DFT results

- Cu16Mg7FeO32 [C2]: r2SCAN+U ρ 4.66 g/cc, energy relative to competing phases 110 meV per atom, DOS(EF) 0.08 per eV per atom
- Nb2W3 [I4/mmm]: DFT (r2SCAN) ρ 14.74 g/cc, energy relative to competing phases 9 meV per atom, atomisation energy per atom 7.40 eV/atom, DOS(EF) 0.47 per eV per atom
- CsAgCO3 [Ibca]: r2SCAN+rVV10 ρ 4.93 g/cc, energy relative to competing phases -24 meV per atom, atomisation energy per atom 4.78 eV/atom
- Zr3Ru4In [R-3m]: DFT (r2SCAN) ρ 9.68 g/cc, energy relative to competing phases -47 meV per atom, atomisation energy per atom 6.21 eV/atom, DOS(EF) 0.45 per eV per atom
- magnesite (MgCO3) [R-3c]: r2SCAN+rVV10 ρ 3.05 g/cc, energy relative to competing phases -178 meV per atom, atomisation energy per atom 5.87 eV/atom [experiment: density 3.037 g/cm³ (magnesite), cohesive energy 5.648 eV per atom]
- Mn5Co3 [Im-3m]: DFT (r2SCAN) ρ 7.69 g/cc, energy relative to competing phases 71 meV per atom, atomisation energy per atom 3.93 eV/atom, DOS(EF) 0.15 per eV per atom
- La2N [R-3m], no spin: DFT (r2SCAN) ρ 6.05 g/cc, atomisation energy per atom 5.20 eV/atom, DOS(EF) 1.068 per eV per atom
- α′-Ga2S3 [Cc]: r2SCAN+rVV10 ρ 3.65 g/cc, energy relative to competing phases -35 meV per atom, atomisation energy per atom 3.86 eV/atom [experiment: density 3.7 g/cm³, cohesive energy 3.92 eV per atom (heats of formation)]
- Ag2AlBO4 [I-4]: DFT (r2SCAN) ρ 6.07 g/cc, energy relative to competing phases 71 meV per atom, atomisation energy per atom 5.22 eV/atom
- NaMnO2 [Pmmn]: r2SCAN+U ρ 4.23 g/cc, energy relative to competing phases -65 meV per atom [experiment: density 4.2 g/cm³ (β)]
- Cd15InSe16 [Im-3m]: B3LYP ρ 6.52 g/cc, energy relative to competing phases 227 meV per atom
- FeSb3O7 [P21]: r2SCAN+rVV10 ρ 6.23 g/cc, energy relative to competing phases 108 meV per atom, atomisation energy per atom 4.50 eV/atom
- Ta7Mo [Im-3m]: DFT (r2SCAN) ρ 16.02 g/cc, energy relative to competing phases 37 meV per atom, atomisation energy per atom 7.70 eV/atom, DOS(EF) 1.14 per eV per atom
- Cu4Al7SbO16 [P2/m]: r2SCAN+U ρ 4.94 g/cc, energy relative to competing phases 88 meV per atom, DOS(EF) 0.24 per eV per atom
- defect chalcopyrite ZnGa2Se4: DFT (r2SCAN) ρ 5.10 g/cc, energy relative to competing phases -27 meV per atom, atomisation energy per atom 3.23 eV/atom [experiment: density 5.21 g/cm³ (defect chalcopyrite, structure uncertain)]
- GaRuO4 [P21/c]: DFT (r2SCAN) ρ 6.28 g/cc, energy relative to competing phases 5 meV per atom, atomisation energy per atom 4.86 eV/atom
- Ca2LaTaO6 [P21]: DFT (r2SCAN) ρ 6.04 g/cc, energy relative to competing phases -17 meV per atom, atomisation energy per atom 6.75 eV/atom
- LiAlTe2 [I-42d]: r2SCAN+rVV10 ρ 4.03 g/cc, energy relative to competing phases -56 meV per atom, atomisation energy per atom 3.41 eV/atom
- TaBSe [R-3m]: optB86b-vdW ρ 9.97 g/cc, energy relative to competing phases -48 meV per atom, DOS(EF) 0.19 per eV per atom
- rhombohedral NdAlO3: DFT (r2SCAN) ρ 6.86 g/cc, energy relative to competing phases -74 meV per atom [experiment: density 6.89 g/cm³ (perovskite, from unit-cell volume)]
- Pt18AlSiB15P [Cm], spin-unpolarized: DFT (r2SCAN) ρ 13.83 g/cc, atomisation energy per atom 5.98 eV/atom, DOS(EF) 0.186 per eV per atom
- BaNi2Ge2 [I4/mmm]: DFT (r2SCAN) ρ 6.54 g/cc, energy relative to competing phases 32 meV per atom, atomisation energy per atom 4.31 eV/atom, DOS(EF) 0.52 per eV per atom
- GdRu2Si2 [I4/mmm]: DFT (r2SCAN) ρ 8.25 g/cc, energy relative to competing phases -163 meV per atom, atomisation energy per atom 6.13 eV/atom, DOS(EF) 0.46 per eV per atom
- Fe4Pt5Zn [C2/m]: DFT (r2SCAN) ρ 14.99 g/cc, energy relative to competing phases 22 meV per atom, atomisation energy per atom 5.23 eV/atom, DOS(EF) 0.61 per eV per atom
- CaZnSi [P63/mmc]: r2SCAN+rVV10 ρ 3.56 g/cc, energy relative to competing phases -52 meV per atom, atomisation energy per atom 3.44 eV/atom, DOS(EF) 0.13 per eV per atom
- La3SnN2 [Pmmn]: hybrid DFT (HSE06) ρ 6.11 g/cc, energy relative to competing phases 50 meV per atom
- CuGa2AsS2 [I-4m2]: DFT (r2SCAN) ρ 4.74 g/cc, energy relative to competing phases 39 meV per atom, atomisation energy per atom 3.65 eV/atom
- Y2SiTe [Cmcm]: hybrid DFT (HSE06) ρ 5.50 g/cc, energy relative to competing phases 82 meV per atom
- Mg8Hg3ZrS12 [P1]: DFT (r2SCAN) ρ 3.65 g/cc, energy relative to competing phases 156 meV per atom, atomisation energy per atom 3.57 eV/atom
- Bi5Se5S2 [C2/m]: r2SCAN+rVV10 ρ 7.44 g/cc, energy relative to competing phases 62 meV per atom, atomisation energy per atom 3.07 eV/atom, DOS(EF) 0.30 per eV per atom
- Sc2PtSi [Fm-3m]: DFT (r2SCAN) ρ 7.23 g/cc, energy relative to competing phases 201 meV per atom, atomisation energy per atom 5.50 eV/atom, DOS(EF) 0.46 per eV per atom
- Y7GaNb8O32 [P1]: r2SCANh ρ 5.57 g/cc, energy relative to competing phases 33 meV per atom